Simulation summary

Q: What does TASK on r²SCAN geometries give for Sn-doped MgZnO₂ (Pmc2₁), 12.5% Sn_Zn, 2.6×10²¹ cm⁻³ (atomically ordered alloy, neutral dopants on a regular lattice, r2SCAN cell of the dopant-free crystal, SOC off) (remark: not checked against measurements; the host is distorted throughout the cell; one dopant per cell can't show mixed charge states)?
A: The free carriers per dopant in the host bands is 0.00.

Q: What does HSE06 on r²SCAN+rVV10 geometries give for 2H-MoTe₂ (P63/mmc) with 6.25% of the Te atoms replaced by S (1.6×10²¹ cm⁻³) (layered bulk crystal, periodic neutral dopants, pristine r2SCAN+rVV10 cell, no SOC) (remark: not checked against measurements)?
A: The free carriers per dopant in the host bands is 0.00, the computed Eg (undoped host) is 1.181 eV and the computed minimum filled-to-empty band gap E_gap of the doped material across the Brillouin-zone sampling points is 1.020 eV.

Task: estimate the TASK on r²SCAN geometries result for InGaZnO4 (R3m) with Sr on 6.25% of the Zn sites (7.7×10²⁰ cm⁻³) (crystal with Ga and Zn in separate layers, periodic array of neutral dopants, at the undoped r2SCAN lattice, site symmetry m, no spin-orbit coupling) (remark: not checked against measurements).
Answer: free carriers per dopant in the host bands 0.00

Q: What does HSE06 on r²SCAN+rVV10 geometries give for 2H-MoSe₂ (P63/mmc) with 6.25% of the Se atoms replaced by O (2.0×10²¹ cm⁻³) (layered bulk crystal, periodic neutral dopants, pristine r2SCAN+rVV10 cell, no SOC) (remark: not checked against measurements)?
A: The free carriers per dopant in the host bands is 0.00 and the computed Eg (undoped host) is 1.387 eV.

Q: What does LAK on r²SCAN geometries give for S-doped In₂O₃ (Ia-3, 4.8×10²⁰ cm⁻³, 1.04% of O sites substituted) (regularly spaced neutral dopants, constrained to the pristine r2SCAN cell, no SO coupling) (remark: not checked against measurements)?
A: The free carriers per dopant in the host bands is 0.00.

Task: estimate the TASK on r²SCAN geometries result for yttrium-doped InP (F-43m) with a dopant concentration of 6.1×10²⁰ atoms/cm³ (3.12% of the indium replaced) (periodically repeated neutral impurity, at the pure host's r2SCAN+rVV10 lattice constants, SOC not included) (remark: not checked against measurements).
Answer: free carriers per dopant in the host bands 0.00

Q: What does LAK on r²SCAN geometries give for rutile GeO2 (P42/mnm) with Zr on 4.17% of the Ge sites (1.5×10²¹ cm⁻³) (periodic array of neutral dopants, at the undoped r2SCAN lattice, no spin-orbit coupling) (remark: not checked against measurements)?
A: The free carriers per dopant in the host bands is 0.00.

Q: What does TASK on r²SCAN geometries give for Y-doped In₂O₃ (Ia-3, 4.8×10²⁰ cm⁻³, 1.56% of In sites substituted) (ordered neutral dopants, site CN = 6 (O neighbors), undoped-host lattice (r2SCAN), site sym. 2, w/o SOC) (remark: not checked against measurements; another form is close in energy, and other methods may prefer it)?
A: The free carriers per dopant in the host bands is 0.00.

Q: What does LAK on r²SCAN geometries give for O-doped Si (Fd-3m, 3.12 at.% substitutional O, 1.5×10²¹ cm⁻³) (periodic impurities in the neutral charge state, lattice vectors from r2SCAN before doping, defect point group C2v, SOC off) (remark: not checked against measurements; the host is distorted throughout the cell; one dopant per cell can't show mixed charge states)?
A: The free carriers per dopant in the host bands is 0.00.

Q: What does LAK on r²SCAN+rVV10 geometries give for 2H-MoS₂:Te (P63/mmc, [Te] = 7.7×10²⁰ cm⁻³, 2.08% of S sites) (layered bulk crystal, periodic neutral dopants, pristine r2SCAN+rVV10 cell, no SOC) (remark: not checked against measurements)?
A: The free carriers per dopant in the host bands is 0.00.

Q: What does HSE06 on r²SCAN geometries give for 4H-SiC (P63mc) with O on 6.25% of the Si sites (3.0×10²¹ cm⁻³) (periodic array of neutral dopants, site beside 4 C (quasi-cubic), at the undoped r2SCAN lattice, site symmetry m, no spin-orbit coupling) (remark: not checked against measurements; the structure may be peculiar to so small a cell; another form is close in energy, and other methods may prefer it; one dopant per cell can't show mixed charge states)?
A: The free carriers per dopant in the host bands is 0.00.

Q: What does DFT (r2SCAN) give for arsenic-doped InP (F-43m) with a dopant concentration of 6.1×10²⁰ atoms/cm³ (3.12% of the phosphorus replaced) (periodically repeated neutral impurity, at the pure host's r2SCAN+rVV10 lattice constants, SOC not included) (remark: not checked against measurements)?
A: The free carriers per dopant in the host bands is 0.00.

Task: estimate the DFT (r2SCAN) result for cubic BN (F-43m) doped with C on 1.56% of the N sites (1.3×10²¹ cm⁻³) (neutral dopants in a periodic supercell, lattice constants fixed at the undoped r2SCAN values, 3m site symmetry, without SOC) (remark: not checked against measurements; another form is close in energy, and other methods may prefer it; one dopant per cell can't show mixed charge states).
Answer: free carriers per dopant in the host bands 0.00

Task: estimate the TASK on r²SCAN+rVV10 geometries result for P3̅m1 HfS₂ with Nb at 3.1×10²⁰ cm⁻³ on 2.08% of Hf sites (bulk layered crystal, periodic array of neutral dopants, at the undoped r2SCAN+rVV10 lattice, site symmetry 2/m, no spin-orbit coupling) (remark: not checked against measurements; another form is close in energy, and other methods may prefer it; one dopant per cell can't show mixed charge states).
Answer: free carriers per dopant in the host bands 0.00

Task: estimate the r²SCAN on r²SCAN+rVV10 geometries result for 2H-MoS₂ (P63/mmc) with 6.25% of the S atoms replaced by Te (2.3×10²¹ cm⁻³) (layered bulk crystal, periodic neutral dopants, pristine r2SCAN+rVV10 cell, no SOC) (remark: not checked against measurements).
Answer: free carriers per dopant in the host bands 0.00

Task: estimate the DFT (r2SCAN) result for yttrium-doped InAs (F-43m) with a dopant concentration of 2.8×10²⁰ atoms/cm³ (1.56% of the indium replaced) (periodically repeated neutral impurity, at the pure host's r2SCAN+rVV10 lattice constants, SOC not included) (remark: not checked against measurements).
Answer: free carriers per dopant in the host bands 0.00

Task: estimate the TASK on r²SCAN geometries result for anatase TiO₂ (I41/amd) with Hf/(Hf+Ti) = 6.25% (1.8×10²¹ cm⁻³) (regularly spaced neutral dopants, constrained to the pristine r2SCAN cell, no SO coupling) (remark: not checked against measurements).
Answer: free carriers per dopant in the host bands 0.00

Task: estimate the r²SCAN on r²SCAN+rVV10 geometries result for 2H-WS2 (P63/mmc) with C on 2.08% of the S sites (7.7×10²⁰ cm⁻³) (bulk layered crystal, periodic array of neutral dopants, at the undoped r2SCAN+rVV10 lattice, no spin-orbit coupling) (remark: not checked against measurements; one dopant per cell can't show mixed charge states).
Answer: free carriers per dopant in the host bands 0.00

Q: What does DFT (r2SCAN) give for c-Si (Fd-3m) at a substitutional O doping level of 7.7×10²⁰ cm⁻³ (atomic fraction 1.56%) (periodic impurities in the neutral charge state, lattice vectors from r2SCAN before doping, defect point group C2v, SOC off) (remark: not checked against measurements; one dopant per cell can't show mixed charge states)?
A: The free carriers per dopant in the host bands is 0.00.

Q: What does DFT (r2SCAN) give for 4H-SiC (P63mc) doped with 7.6×10²⁰ cm⁻³ O (1.56% of the C sublattice) (neutral impurity under periodic boundary conditions, cubic-like (k) site surrounded by 4 Si, site-symmetry group m (Cs), cell held at the undoped r2SCAN lattice, without spin-orbit coupling) (remark: not checked against measurements; another form is close in energy, and other methods may prefer it; one dopant per cell can't show mixed charge states)?
A: The free carriers per dopant in the host bands is 0.00.

Q: What does HSE06 on r²SCAN geometries give for GaAs (F-43m) with Hf on 6.25% of the Ga sites (1.4×10²¹ cm⁻³) (periodic array of neutral dopants, at the undoped r2SCAN lattice, no spin-orbit coupling) (remark: not checked against measurements; one dopant per cell can't show mixed charge states)?
A: The free carriers per dopant in the host bands is 0.00.

Q: What does LAK on r²SCAN geometries give for 3C-SiC (F-43m) containing 3.0×10²¹ cm⁻³ of substitutional Mg_C (6.25% of the C sublattice) (neutral dopants in a periodic supercell, lattice constants fixed at the undoped r2SCAN values, 3m site symmetry, without SOC) (remark: not checked against measurements; another form is close in energy, and other methods may prefer it; one dopant per cell can't show mixed charge states)?
A: The free carriers per dopant in the host bands is 0.00.

Q: What does DFT (r2SCAN) give for InGaZnO₄ (space group R3m) doped with 3.1×10²¹ cm⁻³ Sb on 25% of the Ga sites (crystal with separate Ga and Zn layers, neutral dopants in a periodic supercell, undoped r2SCAN lattice parameters, Cs site symmetry, without SOC) (remark: not checked against measurements; one dopant per cell can't show mixed charge states)?
A: The free carriers per dopant in the host bands is 0.00.

Task: estimate the DFT (r2SCAN) result for cubic BN (F-43m) doped with C on 6.25% of the B sites (5.3×10²¹ cm⁻³) (neutral dopants in a periodic supercell, lattice constants fixed at the undoped r2SCAN values, 3m site symmetry, without SOC) (remark: not checked against measurements; one dopant per cell can't show mixed charge states).
Answer: free carriers per dopant in the host bands 0.00

Task: estimate the HSE06 on r²SCAN geometries result for Si-doped Zn₂SnO₄ (P₄₁₂₂), 12.5% Si_Sn, 1.5×10²¹ cm⁻³ (regularly spaced neutral dopants, constrained to the pristine r2SCAN cell, no SO coupling) (remark: not checked against measurements).
Answer: free carriers per dopant in the host bands 0.00 and computed Eg (undoped host) 3.226 eV

Task: estimate the LAK on r²SCAN geometries result for AlN (space group P63mc) doped with 1.3×10²¹ cm⁻³ B (2.78% of the Al sublattice) (regularly spaced neutral dopants, constrained to the pristine r2SCAN cell, no SO coupling) (remark: not checked against measurements).
Answer: free carriers per dopant in the host bands 0.00